Calculated properties

crystal, space group, theory, remark, ΔHf [eV atom⁻¹]
Be2Zn4S2TeSe3, No. 5, r2SCAN, -, -0.83
KLiSO4, F-43m, PBEsol, -, -1.95
Ca7Be, No. 187, mBEEF, doubtful: it includes the strain energy of another functional's geometry, 0.30
Mg2NiAg3, No. 166, r2SCAN, -, 0.01
HgZn4S4Se, No. 44, optPBE-vdW, -, -0.72
ordered Ta0.5Nb0.5W2, No. 35, r2SCAN, -, -0.03
GeSi9, R3m, PET-OMat-S (machine-learned potential), -, 0.01
Sc2Mn2Al, No. 71, PBEsol, -, -0.11
K2GeMoN4, No. 82, RPA@r²SCAN, -, -0.31
ZrSb2, I4/mcm, MACE-MPA-0 (machine-learned potential), -, -0.51
Pb3Ta2O8, No. 166, r2SCAN, -, -2.16
Sr2CuSn3, No. 8, r2SCAN, -, -0.48
Mn2FeGa, P4/mmm, BEEF-vdW, doubtful, -0.06
MgSn5, P-6m2, r²SCAN+rVV10, -, 0.11
Pb3Ge5, No. 160, PBEsol, -, 0.20
HfZr2VN4, No. 187, PBEsol, -, -1.60
ordered MgS0.25Te0.75, No. 156, MS1, -, -1.07
OsSi4Sb4, No. 1, optB88-vdW, doubtful: it includes the strain energy of another functional's geometry, 0.11
ordered Mg0.5Zn1.5Pt, No. 191, LDA, -, -0.47
MgSnO3, No. 167, LDA, doubtful: it includes the strain energy of another functional's geometry, -2.40
Ta3Nb2Bi, No. 65, SevenNet-l3i5 (machine-learned potential), doubtful: it relaxed to a cell whose proportions differ from the given one's by over 8%, 0.21
Ag2GeTe2O, Cmc21, r²SCAN+rVV10, -, -0.43
ordered Ta1.5Nb1.5C2, No. 38, r2SCAN, -, -0.26
BeHg3S4, P-43m, PBEsol, -, -0.39